Computed values

When the (100) surface plane of BaRuRhP2 (I-4m2, tetragonal) (d_slab = 4.0 Å) is calculated with DFT-r2SCAN (remark: doubtful), the near-Fermi-level density of states (DOS, window half-width ≈ 0.2 eV) is 0.618 states/eV per atom.
When Zn substituting for Ga (site 2 of 4) in Ga4Te3S (P-3m1) (1 in 24) is calculated with rVV10, the computed energy of the lowest unoccupied state relative to the highest occupied state is 0.000 eV.